When an In atom (bonded to 5 O; to 6 O without the defect; 2.21 Å from the defect) at an O vacancy (charge 0; the missing O was bonded to 1 In, 1 Ga and 2 Zn; nearest metals Zn at 1.6 Å, Zn at 1.7 Å, In at 2.2 Å, Ga at 2.4 Å and Zn at 2.8 Å) in amorphous mixed oxide of indium, gallium and zinc in the atomic proportions 1:3:6 is calculated with HSE06 on r2SCAN geometries (remark: such values missed their lab check, which had only other elements; a learned potential made the glass), the C_Q (e²qQ/h) of ¹¹⁵In is -292 MHz.
When the protolytic elimination of CH<sub>4</sub> from Ga(CH<sub>3</sub>)<sub>2</sub>I + HI to form Ga(CH<sub>3</sub>)I<sub>2</sub> in the gas phase is calculated with ωB97X-D3(BJ), the Δ‡S at 298 K and 1 bar (singlet PES, referenced to separated reactants) is -143.5 J/(mol K) and the change in zero-point energy on going from the free reactants to the singlet transition state is 0.8 kJ/mol.
When Al diffusing interstitially in InP (path: the lowest for long-range travel, charge +1) is calculated with DFT-PBEsol (remark: a rival form or path lies close; the same calculation in r2SCAN missed its lab check), the minimum eigenvalue of ΔP<sub>ij</sub> = P<sub>ij</sub>(saddle) − ⟨P<sub>ij</sub>(ground state)⟩, averaged over orientations, P being the elastic dipole tensor (positive for expansion) is -5.3 eV, the intermediate principal component of the activation elastic dipole, saddle point minus orientation-averaged ground state (positive if it expands the crystal) is -5.3 eV and the largest eigenvalue of ΔP<sub>ij</sub> = P<sub>ij</sub>(saddle) − ⟨P<sub>ij</sub>(ground state)⟩ averaged over orientations (positive for lattice expansion) is 3.4 eV.
We ran DFT-r2SCAN on P42/nmc tetragonal HfO<sub>2</sub>, Er on 6.25% of cation sites, compensating O vacancies on 1.56% of O sites (-2% biaxial strain relative to the polar phase's (111) plane, lowest-energy orientation for this phase, one Hf<sub>30</sub>Er<sub>2</sub>O<sub>63</sub> SQS cell) (remark: the same calculation in r2SCAN+rVV10 missed its lab check; the tetragonal cell is distorted, and is tetragonal only on average) and found that its total energy relative to the ferroelectric orthorhombic (Pca2_1) film is 19.0 meV per formula unit.
When the aqueous cleavage of the Si-N bond of Si(SiH3)3-NHSiH3 (a cluster model of silicon-rich nitride) by OH⁻ (3 further explicit waters, etchant at 1 mol/L, associative path) is calculated with PBE0-D3(BJ)/SMD//B3LYP-D4 (remark: this method missed its lab check), the Gibbs energy change ΔG for forming the prereaction complex from the separated reactants at 25 °C is 27.0 kJ/mol, the first transition-state free energy referenced to the reactants at infinite separation (silicon–oxygen bond formation, 25 °C) is 45.0 kJ/mol, the free energy ΔG of the reaction intermediate referenced to infinitely separated reactants (adduct, 25 °C) is 23.6 kJ/mol, the G(TS2) − G(separated reactants) for Si–N bond breaking with H transfer at 25 °C is 65.3 kJ/mol and the Gibbs free energy change from the separated reactants to the product complex at 25 °C is -23.8 kJ/mol.
We ran ωB97X-D3(BJ) on the gas-phase protolysis WH2(O)F2 + H2 → WH3(O)F + HF and found that its interatomic distance R(W-H) of the newly created bond in the first product is 1.69 Å, its Mayer bond order of the new W-H bond in the first product is 0.96, its net atomic charge of W in the first product by Hirshfeld partitioning is 0.67 e, its new H–F bond length in the second product is 0.93 Å and its MBO of the newly formed H–F bond in product 2 is 0.97.
When an O atom (bonded to 2 In and 2 Zn at 1.91 to 2.18 Å) in indium zinc oxide (amorphous, 5 In per 1 Zn) (defect-free quenched configuration #4) is calculated with r2SCAN with semicore states (remark: such values missed their lab check; a learned potential made the glass; the sign means little, as η is near 1), the ¹⁷O quadrupole coupling C_Q (eQV_zz/h) is 2.23 MHz.
When the gas-phase ion-pair formation e⁻ + ScCl3(NMe3) → ScCl2(NMe3)⁺ + Cl⁻ + e⁻ is calculated with r2SCAN-D4//ωB97X-D3(BJ) (remark: not checked against measurements), the thermochemical reaction threshold ΔE(0 K) is 7.67 eV.